Calculated properties

An Ag_{Ga} center in CuAu-I ordered In0.5Ga0.5As [P-4m2, #115] (net spin moment: 1 μB for charge -1, 0 μB for charge -2) was studied in HSE (remark: such energies were too low in their lab check), where its vertical emission energy for radiative capture of an electron by the defect in charge state -1 equals 0.05 eV, its vertical photoionization energy for electron emission from charge state -2 equals 0.23 eV, its vertical emission energy for radiative capture of a hole by the defect in charge state -2 equals 0.40 eV and its optical ionization energy (vertical) for hole detrapping from charge -1 equals 0.58 eV. Within RPBE on r²SCAN geometries, a Pt_{W} center in CW2 [P-31m, #162] (element-rich limits at μi = μi(pure element) or where a vacancy formation energy reaches zero, other compounds neglected) (remark: not checked against measurements) is found to have a solution energy of Pt under W-rich conditions, relative to bulk Pt of 1.31 eV and a solution energy of Pt under C-rich conditions, relative to bulk Pt of 1.26 eV. Within r²SCAN ΔSCF on r²SCAN+rVV10 geometries, an Al atom (in C2H6Al; bonded to 2 C, and to 4 Cu of the surface) of the adsorbed product of the step AlMe3 → AlMe2* + Me* on clean Cu(100) (at a coverage of 0.99/nm²) (remark: its lab check passed, but had no case like this; its calibration, in a metal, may not carry over; the product may have lower forms) is found to have a BE(Al 2p3/2) relative to the Fermi edge with single-line experimental calibration of 72.33 eV. Within RPBE//rev-vdW-DF2, the elementary step SiH3Cl* → SiH3* + Cl* on NbSi2(10-12) (Si termination) with N(CH3)2 pre-adsorbed at 3.9 per nm² (slab area 1.53 × 10⁻¹⁴ cm² per cell) (remark: not checked against measurements; an adsorbed state may be short-lived; the surface itself rearranges) is found to have a ΔE of reaction with adsorbates at infinite separation of 0.33 eV. Within r²SCAN, an O atom (bonded to 4 Zn; 3.18 Å from the defect) at interstitial H (charge +1; as a hydroxyl; nearest metals Zn at 2.3 Å, Zn at 2.4 Å, Ga at 2.5 Å, Zn at 2.5 Å and Zn at 2.5 Å) in non-crystalline Ga-Zn oxide of metal composition Ga:Zn = 1:2 (remark: not checked against measurements; a learned potential made the glass; without the cell's charged background, about 0.2 eV higher per unit of positive charge; with the core hole its sign may differ) is found to have an initial-state contribution to the O 1s binding energy shift from the average over O atoms in the defect-free film of 0.22 eV and an initial-state oxygen 1s core-electron binding energy minus that of the same atom without the defect of 0.21 eV. The etch step *RuI + *I → RuI2(g) (the Ru is an adatom, and takes I from the terrace) on Ru(0001) with its terrace covered by 1.0 I per nm² (periodic surface cell, 1.01 nm² in area) was studied in transition-state theory on rev-vdW-DF2//r²SCAN+rVV10 (remark: not checked against measurements; its electronic state is in doubt; the initial surface has a lower form; the products lie above the transition state), where its log10 k for crossing the barrier at 25 °C (k in s⁻¹) equals 10.8, its log10 k for crossing the barrier at 250 °C (k in s⁻¹) equals 11.5 and its log10 k for crossing the barrier at 600 °C (k in s⁻¹) equals 11.9. the gas-phase protolysis Rh(EtCp)(chd) + PH3 → Rh(PH2)(chd) + EtCpH (EtCpH: 1-ethylcyclopentadiene, chd: 1,3-cyclohexadiene) was studied in ωB97X-D3(BJ), where its 298 K reaction entropy at 1 bar equals 53.9 J/(mol K) and its zero-point vibrational energy contribution to the heat of reaction equals 4.1 kJ/mol. Within r²SCAN ΔSCF on r²SCAN+rVV10 geometries, a Cl atom (in Cl3W; bonded to W, and to W of the surface; one of 2 alike) of the adsorbed product of the step WCl4* → WCl3* + Cl* (earlier: WCl5 dissociates at its bond to Cl) on clean W(110) (at a coverage of 0.88/nm²) (remark: not checked against measurements; the product may have lower forms) is found to have a Cl 2p3/2 BE shift (after adding the work function of the surface without adsorbates, reference: Cl attached to H in HCl vapor) of -3.85 eV, a Cl 2p3/2 BE shift, initial-state part (adsorbate-free surface WF added, reference: Cl bonded to H in gas-phase HCl) of 0.43 eV and a Cl 2p3/2 BE shift due to final-state effects, referenced to Cl bound to H in HCl vapor (WF of the adsorbate-free surface added to the BE) of -4.28 eV. Within r²SCAN on r²SCAN+rVV10 geometries, the adsorbed product of the step MoCl5 → MoCl4* + Cl* on clean Nb(110) (at a coverage of 0.81/nm²) (remark: the product may have lower forms) is found to have a work function Φ of the adsorbate/substrate system of 3.95 eV. Within r²SCAN, cadmium impurity atoms dissolved in MoP [P-6m2, #187] (element-rich limits at μi = μi(pure element) or where a vacancy formation energy reaches zero, other compounds neglected) (remark: not checked against measurements) is found to have an activation energy for interstitial diffusion at equilibrium under Mo-rich conditions, referenced to the most stable site of 6.60 eV and an activation energy for interstitial diffusion at equilibrium under P-rich conditions, referenced to the most stable site of 6.94 eV. Within rev-vdW-DF2, Ti(N(CH3)2)2Cl2 adsorbed on Si-terminated C54-TiSi2(111) precovered with 13.9 H per nm² (slab area 1.36 × 10⁻¹⁴ cm² per cell) (remark: the surface itself rearranges; may include a further rebuilding of the surface) is found to have a Bader net charge Q_ads of -0.01 e, a ΔΦ (after minus before adsorption) of 0.23 eV and a highest harmonic vibrational frequency of the adsorbate of 3015 cm-1. The etch step (*Ge)2(*GeI)GeI + H2O(g) → (*Ge)2GeI(OH) + *GeHI (H2O breaking the Ge-Ge dimer bond) on germanium (100)-(2×1) with a single iodine on each dimer atom (periodic surface cell, 1.28 nm² in area) was studied in transition-state theory on RPBE//r²SCAN+rVV10 (remark: r2SCAN+rVV10 missed its lab check on barriers), where its log10 of the rate in s⁻¹ at which a free site reacts over the barrier with the gas at 1 Torr, 25 °C equals -39.8, its log10 of the rate in s⁻¹ at which a free site reacts over the barrier with the gas at 1 Torr, 250 °C equals -21.8 and its log10 of the rate in s⁻¹ at which a free site reacts over the barrier with the gas at 1 Torr, 600 °C equals -12.1.